DFT results

According to PBEsol ΔSCF on r2SCAN+rVV10 geometries, a C atom (bonded to H, N and C) of intact adsorbed pyrrole on pristine CoSi2(111) terminated by a complete Si–Co–Si triple layer (surface coverage 0.91 nm⁻²) (remark: not checked against measurements) has a core-level C 1s binding-energy shift (relative to C bonded to H, N and C in gaseous pyrrole, after adding the adsorbate-free surface's work function) of -0.51 eV.